Simulation summary

Crystal	System	Method	Remark	Result
SiHCl2* → SiCl2* + H* on the Si-terminated tetragonal MoSi2(112) surface	-	RPBE//rev-vdW-DF2	not checked against measurements	ΔE_rxn (species adsorbed separately) -0.06 eV
amorphous HfO2 with 6.7 OH per nm²	reaction O-H* + PCl3 → O-PCl2* + HCl, 1.19 nm² cell, gas at 10 Pa	transition-state theory on optB88-vdW//r²SCAN+rVV10	r2SCAN+rVV10 missed its lab check on sticking probabilities; one patch of a glass that a learned potential made; other bonds change too; with estimated vibrations	decadic logarithm of the rate coefficient in s⁻¹ for reaction out of the adsorbed state at 250 °C 5.9
Σ29 (423)[11-2] symmetric tilt grain boundary in bcc W	-	DFT (r2SCAN)	-	nearest-neighbor W-W distance (shortest) 2.46 Å
Cl substituting for Si at the (131) twin boundary in C54 TiSi2	one solute atom per 0.73 nm², with a the shortest axis and c the longest	DFT-PBEsol	not checked against measurements	solute segregation energy to the energetically preferred site from a substitutional site in bulk TiSi2 (negative if bound) -0.28 eV